DFT results

| crystal | space group | theory | result |
|---|---|---|---|
| α-TiNI | Pmmn, orthorhombic | r2SCAN+D3 | E_exfol 18.4 meV/Å²; ionisation energy of a free-standing layer 5.54 eV; isolated-layer net areal moment density m/A 0 μB per nm²; calculated offset of the lowest direct gap above the band gap E_g in a free-standing single layer 0.00 eV; calculated ΔE_g (free-standing 1L − bulk) 0.09 eV |
| trigonal S1 Tl2 | P-3m1, trigonal | vdW-DF-cx | E_exfol 18.8 meV/Å² |
| BiSb3O4Br4 | Amm2 | r2SCAN+D4 | E_exfol 14.8 meV/Å²; ionisation energy of a free-standing layer 6.95 eV; isolated-layer net areal moment density m/A 0 μB per nm²; calculated offset of the lowest direct gap above the band gap E_g in a free-standing single layer 0.04 eV; calculated ΔE_g (free-standing 1L − bulk) 0.18 eV |
| rhombohedral Bi2 Te4 Zn1 | R3m, rhombohedral | r2SCAN+rVV10 | E_exfol 23.2 meV/Å² |
| trigonal Br3 I4 S1 Ta3 | P3m1, trigonal | r2SCAN+D3 | E_exfol 22.5 meV/Å² |
| hexagonal Br1 Cl1 Zr1 | P6_3mc, hexagonal | r2SCAN+rVV10 | E_exfol 16.9 meV/Å² |
| monoclinic Nb1 Se1 Te1 | C2/m, monoclinic | r2SCAN+D4 | E_exfol 20.0 meV/Å² |
| trigonal Cl3 O1 Tl2 | P-3m1, trigonal | vdW-DF3-opt2 | E_exfol 13.2 meV/Å² |
| triclinic As1 P2 Sb1 Se6 | P1, triclinic | r2SCAN+rVV10 | E_exfol 17.4 meV/Å² |
| triclinic Br2 H1 Lu1 O1 | P-1, triclinic | r2SCAN+D4 | E_exfol 10.1 meV/Å² |
| trigonal Br1 Fe1 Y1 | P-3m1, trigonal | r2SCAN+rVV10 | E_exfol 14.4 meV/Å² |
| hexagonal Br2 H1 La1 | P6_3/mmc, hexagonal | r2SCAN+rVV10 | E_exfol 12.4 meV/Å² |